First-principles data

TaNO in C2/m (+1.6% biaxial strain in the (001) plane, other dimensions held) was studied in PBEsol (remark: doubtful), where its harmonic average of the effective mass of holes over crystal directions equals 1.198 mₑ.
Ag2O4S in Fddd (using the Na2SO4 cell parameters) was studied in PBE (remark: doubtful), where its harmonic average of the effective mass of holes over crystal directions equals 2.095 mₑ.
Within PBE, MoO9W2 in Cmmm ([010] axis strained uniaxially by +2%) (remark: doubtful: the gap is so narrow that the bands may be inverted) is found to have a harmonic average of the effective mass of holes over crystal directions of 1.905 mₑ.
Within PBE, a nanosheet of Cd2SSe (remark: doubtful: the gap is so narrow that the bands may be inverted) is found to have a harmonic average of the effective mass of holes over crystal directions of 0.257 mₑ.
Ba3Ti2SnO9 in Amm2 (+2.4% uniaxial strain along [001], other dimensions held) was studied in PBE (remark: doubtful), where its harmonic average of the effective mass of holes over crystal directions equals 1.483 mₑ.
Al4GaP5 in Imm2 ([010] axis strained uniaxially by +1%) was studied in LDA, where its harmonic average of the effective mass of holes over crystal directions equals 0.306 mₑ.
Within PBEsol+D3, LiCH3O3 in Pna21 (-1.5% biaxial strain in the (001) plane, other dimensions held) (remark: doubtful) is found to have a harmonic average of the effective mass of holes over crystal directions of 4.849 mₑ.
Ba2S3 in I4_1md ([001] axis strained uniaxially by +1.5%) was studied in GLLB-SC, where its harmonic average of the effective mass of holes over crystal directions equals 1.392 mₑ.
Within revPBE, Ba2Hf3O9Sr in P4/mmm (remark: doubtful) is found to have a harmonic average of the effective mass of holes over crystal directions of 1.289 mₑ.
SSe2Te2Zn5 in R3m was studied in PBE+D3(BJ), where its harmonic average of the effective mass of holes over crystal directions equals 0.187 mₑ.
Na5LiS6 in Amm2 (-0.75% biaxial strain in the (001) plane) was studied in PBE, where its harmonic average of the effective mass of holes over crystal directions equals 0.988 mₑ, its strain energy equals 0.411 meV per atom and its average in-plane stress (tensile positive) equals -0.405 GPa.
Within PBEsol+D3(BJ), orthorhombic H2NNa ([001] axis strained uniaxially by +1.5%) (remark: doubtful) is found to have a harmonic average of the effective mass of holes over crystal directions of 2.634 mₑ.
Within PBE+D3(BJ), tetragonal BiOBr in P4/nmm is found to have a harmonic average of the effective mass of holes over crystal directions of 1.019 mₑ.
Within PBEsol, Ag2KPS4 in I-42m is found to have a harmonic average of the effective mass of holes over crystal directions of 0.558 mₑ.
Within rev-vdW-DF2, MnPSe3 in R-3 (+3% shear strain between [11-20] and [1-100]) (remark: doubtful) is found to have a harmonic average of the effective mass of holes over crystal directions of 1.014 mₑ.
Within PBE+rVV10L, CdTe2Zn in R3m (biaxial ε_∥ = -2%, (0001) plane) is found to have a harmonic average of the effective mass of holes over crystal directions of 0.154 mₑ.
Al2GaN3 in P3m1 was studied in PBEsol, where its harmonic average of the effective mass of holes over crystal directions equals 0.714 mₑ.
Pb3S2Se2Zn in P3m1 was studied in PBEsol, where its harmonic average of the effective mass of holes over crystal directions equals 0.563 mₑ.
Hf2ZrTiS8 in P2/m (+1.12% shear strain between [010] and [001]) was studied in PBE+D3(BJ), where its harmonic average of the effective mass of holes over crystal directions equals 0.553 mₑ, its strain energy equals 0.072 meV per atom and its shear stress component equals 0.158 GPa.
HfPtS4 in P2/m ([001] axis strained uniaxially by +1.6%) was studied in rev-vdW-DF2 (remark: doubtful), where its harmonic average of the effective mass of holes over crystal directions equals 0.648 mₑ.
Within r2SCAN, HfTiPt2S8 in C2/m is found to have a harmonic average of the effective mass of holes over crystal directions of 0.567 mₑ.
Al2GaInO6 in R3 (applied [1-100]–[0001] shear of +1.5%) was studied in GLLB-SC (remark: doubtful), where its harmonic average of the effective mass of holes over crystal directions equals 2.006 mₑ.
Within PBE, CsNaPb2Cl6 in P4/mmm is found to have a harmonic average of the effective mass of holes over crystal directions of 0.188 mₑ.
Within PBEsol, Ag2AlGaS4 in I-4 is found to have a harmonic average of the effective mass of holes over crystal directions of 0.525 mₑ, a Voigt–Reuss–Hill shear modulus of 21.52 GPa, a polycrystalline Young's modulus (Hill) of 58.84 GPa, an elastic stiffness coefficient c11 of 94.97 GPa and an elastic stiffness coefficient c12 of 65.81 GPa.
Li2TaAsO6 in R3 was studied in LDA, where its harmonic average of the effective mass of holes over crystal directions equals 2.157 mₑ.
Within PBE+SOC, Li2AsPS6 in Cm (+2% biaxial strain in the (100) plane) (remark: doubtful) is found to have a harmonic average of the effective mass of holes over crystal directions of 1.130 mₑ.
Within revPBE+D3(BJ), GaPSe4 in I-4 (remark: doubtful: it relaxed to a cell whose proportions differ from the given one's by over 8%) is found to have a harmonic average of the effective mass of holes over crystal directions of 0.537 mₑ.
WMo3S8 in Imm2 (+1% biaxial strain in the (010) plane) was studied in r²SCAN+rVV10, where its harmonic average of the effective mass of holes over crystal directions equals 0.630 mₑ.
Within vdW-DF, HfO9Sr3Ti2 in P4/mmm (under 7.5 GPa) (remark: doubtful) is found to have a harmonic average of the effective mass of holes over crystal directions of 1.259 mₑ.
Within LDA, MoSeTe in P-6m2 is found to have a harmonic average of the effective mass of holes over crystal directions of 0.733 mₑ, a Voigt–Reuss–Hill shear modulus of 39.02 GPa, a polycrystalline Young's modulus (Hill) of 93.30 GPa, an elastic stiffness coefficient c11 of 167.7 GPa and an elastic stiffness coefficient c12 of 38.82 GPa.
Within optB88-vdW, BInN2 in Pmmn is found to have a harmonic average of the effective mass of holes over crystal directions of 0.319 mₑ.
AsO6PbSb in P312 was studied in PBE, where its harmonic average of the effective mass of holes over crystal directions equals 0.675 mₑ.